DFT results

DD-r²SCANH with spin-orbit coupling predicts that GeSi38BC39As (space group P1) has a theoretical E_gap of 3.20 eV. r2SCAN predicts that BaSr2As2 (01-11) (space group P-3m1) has an ionization potential of 3.12 eV. r²SCAN+rVV10 predicts that the (110) surface of Cu3Au2 (space group I4/mmm) has a γ_surf of 1.51 J/m^2. As measured, Cu0.6Au0.4 (alloy) has a mean surface energy of 0.93 J/m² (1123 K). r²SCAN+U predicts that Li2FeAlO4 (111) (space group C2221) (remark: may be polar) has a γ_surf of 1.40 J/m^2. HSE06 predicts that Cu2ZnSnSe4 (space group I-42m) has a theoretical E_gap of 0.69 eV. As measured, Cu2ZnSnSe4 (I-4) has a band gap of 1.0 eV (direct). r2SCAN gives La3Cu3Sb4 (space group I-43d) a magnetic moment per atom of 0.00 μB per atom. r2SCAN predicts that ScHf5Pd16Si7 (100) (space group Pmm2) has a γ_surf of 1.71 J/m^2. PBEsol predicts that LiMg2Hf2TaN6 (space group Fddd) has an ionisation energy of a hydrogen-like donor of 0.4 meV, an effective Bohr radius of a hydrogenic donor of 155.4 Å and an ε_static (point-charge screening) of 108.7. HSE06 predicts that AlSBr (space group Pmmn) has a theoretical E_gap of 2.91 eV. r²SCAN+U predicts that Mg7Co2O9 (space group Fm-3m) has a ΔE_f of -2.64 eV/atom. the study of a molecule's splitting in DFT (r²SCAN, on a path from the gas that only a learned potential relaxed) gives K6Bi2O (111) (space group C2/c) (remark: on (111)) an energy barrier for dissociating gaseous H2 on the surface (r²SCAN) of 0 eV. r2SCAN gives NaBC (space group Cmce) a ΔE_f of -0.06 eV/atom. r2SCAN predicts that Co2BeSi (space group Fm-3m) has a magnetic moment per atom of 0.00 μB per atom. r²SCAN+D4 predicts that Zr2N3H2 (0001) (space group R-3m) has a γ_surf of 0.21 J/m^2. r2SCAN predicts that Mn2Co2GeSi (space group P21/m) has an atomic volume of 12.5 Å³ per atom. r2SCAN predicts that the (10-11) surface of La2Y3Si3C (space group P63/mcm) (remark: perhaps lowered by a distortion) has a γ_surf of 0.77 J/m^2. r2SCAN gives NaZn2Ta2F15 (space group R-3c) a modulus of elasticity in shear of 11 GPa and a Young's modulus of 28 GPa. DD-RSH-CAM with spin-orbit coupling predicts that CaCdAlSiAs (space group P3m1) has a theoretical minimum direct energy gap less the fundamental gap with the dielectric-dependent range-separated hybrid DD-RSH-CAM of 0.35 eV. the study of a defect (r²SCAN+rVV10, against HSE06's band edges) gives Zn_Ga in defect chalcopyrite HgGa2S4 a defect formation energy for a midgap Fermi level, minimized over the allowed atomic chemical potentials of 0.65 eV. r2SCAN gives Ba3La2Bi3 (0001) (space group P63/mcm) (remark: on the first side of (0001), next to Ba) an energy barrier for dissociating gaseous CH4 on the surface (r²SCAN) of 0.79 eV, an activation barrier E_a for CH4(ads) dissociation calculated with the r2SCAN functional of 0.93 eV and a transition-state energy E_TS for dissociative adsorption of CH4 (r²SCAN) of 0.79 eV. r2SCAN predicts that CsNb5W4Si18N36 (space group P-6) has an atomic volume of 13.6 Å³ per atom. r2SCAN gives SrPd2As2 (116) (space group I4/mmm) a γ_surf of 0.82 J/m^2. r2SCAN predicts that KIr6GeAs3 (space group P-6m2) has a crystallographic density D_x of 14.14 g/cm^3, a cohesive energy per atom of 5.29 eV/atom and a total DOS at the Fermi energy of 0.38 per eV per atom. r2SCAN predicts that Sr3Ru2O7 (010) (space group Ccce) has a work function Φ of 1.95 eV. r2SCAN gives Ti4Re3Pd (312) (space group P4/mmm) a γ_surf of 2.98 J/m^2. HSEsol gives KBa24Sb6I29 (space group C2/m) a ΔE_f of -1.77 eV/atom. PBEsol predicts that SmPd2Pb (space group Pmma) has a modulus of elasticity in shear of 29 GPa and a Young's modulus of 78 GPa. PBEsol gives Sc2Te3 (space group P21/m) a magnetic moment per atom of 0.00 μB per atom. DD-r²SCANH predicts that KNaSi2 (space group I41/acd) has a DD-r²SCANH direct–fundamental gap difference E_g,dir − E_g of 0.26 eV. revTPSS predicts that CrIr (space group P-6m2) (remark: the magnetic order is undecided) has a magnetic moment per atom of 0.00 μB per atom. r2SCAN gives ZnHfO3 (01-12) (space group R-3c) a γ_surf of 1.33 J/m^2. r2SCAN gives TaV2ZnC2 (0001) (space group P63/mmc) a γ_surf of 1.79 J/m^2.